Simulation summary

SnO₂ (space group P4₂/nmc); GGA-PBEsol (remark: doubtful; without LO-TO splitting); maximum zone-center phonon frequency (no LO-TO splitting): 703 cm^-1 [lab value: SnO2 (rutile, P42/mnm): highest zone-centre phonon = 782 cm⁻¹ (single crystal, B2g)]